Calculated properties

formula & symmetry & method & result & measured \\
\hline
orthorhombic FeLa$_4$Sb$_2$S$_{10}$ & Pbcm & HSE & theoretical lowest direct bandgap 2.03 eV; theoretical energy gap including spin-orbit interaction 2.03 eV & FeLa4Sb2S10 (phase not stated): optical gap 1.0 eV \\
tetragonal InAgLa$_2$ & P4/mmm & r²SCAN & mean atomic volume 29 Å³/atom & - \\
Sr3Mg9Ag2 & Immm & r²SCAN & abs. cross section per particle volume (small sphere in water, 400–700 nm) 29 μm²/μm³; abs. cross section per particle volume (small sphere in water, 700–1350 nm) 3.0 μm²/μm³ & - \\
orthorhombic SnNi$_2$Sc$_6$ & Immm & r²SCAN & occupation n_3d per Sc atom 1.9; scandium 3d band centre (filled states only, Fermi level at zero) -1.52 eV; occupation n_3d per Ni atom 8.8; nickel 3d band centre (filled states only, Fermi level at zero) -2.37 eV; occupation n_5s per Sn atom 1.4; tin 5s band centre (filled states only, Fermi level at zero) -8.03 eV & - \\
tetragonal Cu$_8$Mn & I4/mmm & r²SCAN & total magnetic moment per atom 0.0 μB/atom & - \\
hexagonal TaHf$_2$B$_6$ & P6/mmm & r²SCAN & R at λ = 450 nm 46 %; R at λ = 550 nm 47 %; R at λ = 633 nm 49 %; R at λ = 650 nm 51 % & - \\
tetragonal La$_3$SrGe$_8$ & P$\bar{4}$m2 & r²SCAN & occupation n_5d per La atom 2.1; lanthanum 5d band centre (filled states only, Fermi level at zero) -2.47 eV; occupation n_4f per La atom 0.2; lanthanum 4f band centre (filled states only, Fermi level at zero) -1.49 eV; occupation n_4s per Ge atom 1.4; germanium 4s band centre (filled states only, Fermi level at zero) -8.70 eV & - \\
monoclinic CrAg$_2$NaCl$_6$ & P2$_1$/c & r2SCAN+U & mean atomic volume 22 Å³/atom & - \\